First-principles data

## Ti4Si3Ge [#10]
DFT (PBE) results
formation energy per atom: -0.5 eV atom⁻¹

## ZrSnGe2Se8 [#25]
PBE+D3(BJ) results
formation energy per atom: -0.4 eV atom⁻¹

## Hg3S2Se [#157]
DFT (PBEsol) results
remark: doubtful
formation energy per atom: -0.2 eV atom⁻¹

## Al2GaYN4 [#12]
PET-OMAD-S (machine-learned potential) results
formation energy per atom: -1.1 eV atom⁻¹

## TaZr [#166]
DFT (PBEsol) results
formation energy per atom: 0.2 eV atom⁻¹

## WMoS3Se [P3m1]
DFT (r2SCAN) results
remark: doubtful: it includes the strain energy of another functional's geometry
formation energy per atom: -0.9 eV atom⁻¹

## Ta2Se8I [#97]
DFT (PBEsol) results
remark: doubtful: it includes the strain energy of another functional's geometry
formation energy per atom: -0.6 eV atom⁻¹

## Y2O3 [#132]
DFT (r2SCAN) results
formation energy per atom: -3.6 eV atom⁻¹
experimental value: Y2O3 (C): formation enthalpy = -1905.3 kJ/mol (298 K)

## BiAlSr2O6 [#123]
SevenNet-l3i5 (machine-learned potential) results
formation energy per atom: -2.2 eV atom⁻¹

## Sn2Co6VGe4 [#191]
DFT (PBE) results
formation energy per atom: -0.1 eV atom⁻¹

## PtTaS4 [#10]
PBE+D3(BJ) results
formation energy per atom: -0.7 eV atom⁻¹

## NbHfSr2O6 [#123]
DFT (PBE) results
formation energy per atom: -3.1 eV atom⁻¹

## YPd2Sb2 [P4/nmm]
DFT (PBE) results
formation energy per atom: -0.7 eV atom⁻¹

## LaOs3Pb2 [P6/mmm]
PET-OMat-S (machine-learned potential) results
formation energy per atom: 0.6 eV atom⁻¹

## SnGe [P63/mmc]
DFT (PBEsol) results
formation energy per atom: 0.2 eV atom⁻¹

## cubic perovskite NbNaO3
DFT (r2SCAN) results
formation energy per atom: -2.8 eV atom⁻¹
experimental value: NbNaO3 (Pbcm): formation enthalpy = -1315.9 kJ/mol, or -2.7277 eV/atom (298 K)

## AlGaIn2Sb4 [#25]
DFT (LDA) results
formation energy per atom: -0.1 eV atom⁻¹

## Al3InB2N6 [#156]
PET-OMAD-S (machine-learned potential) results
remark: doubtful: it includes the strain energy of another functional's geometry
formation energy per atom: -0.8 eV atom⁻¹

## GeScSbSe2Te2 [#119]
DFT (r2SCAN) results
formation energy per atom: -0.6 eV atom⁻¹

## NiPdGeSi [#6]
DFT (r2SCAN) results
formation energy per atom: -0.4 eV atom⁻¹

## SnHgEu4S6 [#164]
DFT (PBE) results
formation energy per atom: -1.5 eV atom⁻¹

## VInAg2F7 [#74]
PBE+U results
formation energy per atom: -2.3 eV atom⁻¹

## Pt4GeSi [#59]
DFT (r2SCAN) results
remark: doubtful: it includes the strain energy of another functional's geometry
formation energy per atom: -0.3 eV atom⁻¹

## BiAlCa4 [#99]
r2SCAN+rVV10 results
remark: doubtful: it includes the strain energy of another functional's geometry
formation energy per atom: -0.5 eV atom⁻¹